Calculated properties

| formula | case | method | length of the breaking Al-O bond in the transition state [Å] | transition-state imaginary-mode wavenumber with immobile slab atoms, sign dropped [cm⁻¹] | net adsorbate charge at the transition state from Bader analysis [e] | change in forward activation energy on including zero-point energy [eV] |
|---|---|---|---|---|---|---|
| reaction Al(N(CH3)2)(acac)* → Al(N(CH3)2)* + acac* on Al/Cu-terminated η2-CuAl(001) (axes b < c < a) | acac: acetylacetonate | rev-vdW-DF2 | 2.50 | 55 | -1.52 | -0.11 |